DFT results

1. tetragonal NbO6Sr2Zr in P4/mmm: AM05 density of states within about 0.2 eV of the Fermi energy 0.210 states/eV per atom